Calculated properties

According to r2SCAN, the Σ49 (853)[-111] symmetric tilt grain boundary in diamond-cubic Si (remark: from thin grains and few k-points, so it can be tenths of an eV off; a lower structure may exist; may depend on the cell's size) has an EHO − E_VBM(bulk) of -0.10 eV and a lowest empty level relative to the bottom of the bulk conduction band of 0.11 eV.

According to r2SCAN, the (-131) twin boundary in monoclinic HfO2 (remark: from thin grains and few k-points, so it can be tenths of an eV off) has an EHO − E_VBM(bulk) of -0.03 eV and a lowest empty level relative to the bottom of the bulk conduction band of 0.08 eV.